According to B2GP-PLYP-D3(BJ)//ωB97X-D3(BJ), cleavage of the GaBr–I bond in gas-phase GaBrI (remark: not checked against measurements) has a bond dissociation energy at 0 K of 1.00 eV.
According to LAK on r2SCAN geometries, an O atom (bonded to 1 In and 3 Zn; 3.62 Å from the defect) at interstitial H (charge +1; as a hydroxyl; nearest metals Zn at 2.5 Å, In at 2.5 Å, In at 2.7 Å, In at 2.7 Å and In at 2.8 Å) in indium zinc oxide (amorphous, 1 In per 2 Zn) (remark: such values missed their lab check; a learned potential made the glass) has a quadrupole coupling C_Q of ¹⁷O of -4.13 MHz.
According to RPBE//rev-vdW-DF2, CH₃CH(CH₃)NCHCNCH(CH₃)CH₃/CoSi₂(111) (Si-terminated) (remark: the same calculation in rev-vdW-DF2 missed its lab check) has a formation energy (against CH4(g), NH3(g) and H2(g)) of 9.12 eV.
At the PBEsol ΔSCF on HSE06 geometries level, the mean line of the regular Si atoms inside the Si in a stack of SiO₂/Si(001) interface (remark: one small model of the interface) shows a core-level Si 2p binding energy (from the valence band maximum of Si, calibrated to one measured line) of 99.62 eV.
According to rev-vdW-DF2, CO adsorbed on bare Pt(111) (coverage 0.94 per nm², intact) has a shortest bond from adsorbate C to surface Pt of 2.10 Å.
At the RPBE//rev-vdW-DF2 level, CH₃C(O)CHC(CH₂)O/NiSi(010) (Ni/Si-terminated, axis convention b < a < c) (remark: the same calculation in rev-vdW-DF2 missed its lab check) shows a formation energy (against CH4(g), H2O(g) and H2(g)) of 5.32 eV.
According to ωB97M-V//r2SCAN+rVV10, the reaction H* + H* → H2(g) (recombinative desorption) at two bonded surface atoms (Ga-H and N-H) on otherwise uncovered (10-10) surface of Al₀.₂₅Ga₀.₇₅N (1.29 nm² cell) (remark: not checked against measurements; one random arrangement of the alloy) has a reaction energy (to the separated products) of 2.05 eV, a reaction energy (to the adsorbed products, before desorption) of 1.86 eV and a desorption energy of the gaseous product of 0.19 eV.
At the r2SCAN level, an O atom (bonded to 3 In and 1 Ga; 3.70 Å from the defect) at interstitial H (charge -1; as H on metal; nearest metals In at 1.8 Å, In at 1.9 Å, Ga at 2.8 Å, Ga at 3.2 Å and In at 3.5 Å) in amorphous In-Ga oxide (In:Ga = 3:1) (remark: such values missed their lab check; a learned potential made the glass; usually not the lowest form at this charge) shows a quadrupole coupling C_Q of ¹⁷O of 2.90 MHz and a field-gradient asymmetry η of 0.56.
According to r2SCAN-D4/SMD//B3LYP-D4 with no outer waters, the aqueous conversion of [Ta(O2)3(H2O)2]⁻ (distorted dodecahedral, singlet, ligand bound by 6 O) to [Ta(H2O2)(O2)2(OH)2]⁻ (pentagonal bipyramidal, singlet, ligand bound by 4 O and 1 OH, protonated at O and coordinated O) (balanced by liquid water; ligand, in any protonation state: peroxide) (remark: not checked against measurements) has a standard Gibbs energy change at 25 °C of 8.7 kJ/mol.
At the ωB97M-V//ωB97X-D3(BJ) level, gas-phase negative ion formation via e⁻ + ZrF₃Cl → ZrF₃⁻ + Cl (remark: not checked against measurements) shows a thermochemical threshold energy at 0 K of 4.08 eV.
At the ωB97M-V//ωB97X-D3(BJ) level, gaseous COF2 (name: carbonyl fluoride) shows a vertical ionization energy of 13.48 eV and an adiabatic ionization energy of 12.81 eV.
At the HSE06-D3(BJ)//r2SCAN+rVV10 level, the reaction [C2H3O2]* + Ru(EtCp)(dmpd) → dmpd* + [C2H3O2]Ru(EtCp)* (Ru(EtCp)(dmpd) = (2,4-dimethylpentadienyl)(ethylcyclopentadienyl)ruthenium) at a full inhibitor layer of acetic acid (bound by AcOH + OH* → C2H3O2* + H2O; 3.4 per nm²) on a-SiO₂ slab with 4.1 surface OH per nm² (1.45 nm² cell) (remark: not checked against measurements; a higher saddle may lie on the way; crowded by its periodic images; from a constrained structure, not a true saddle; one patch of a glass that a learned potential made; the slab has a lower form) shows an activation barrier (from the adsorbed state) of 3.16 eV.